DFT (r2SCAN) gives Be<sub>2</sub>(BO<sub>3</sub>)Cl in R-3c a net magnetization of 0.00 μB per atom. DFT (r2SCAN) gives EuMnSi in P4/nmm a modulus of elasticity in shear of 35.7 GPa and a Young modulus of 87 GPa. the RPA on formation and cohesion (on PBEsol's orbitals) predicts that BaPtSi<sub>3</sub> in I4mm has a RPA-calculated E<sub>form</sub> of -0.62 eV atom⁻¹. DFT (r2SCAN) predicts that KNaCaSn in F-43m has a volume per atom of 30.6 Å^3/atom.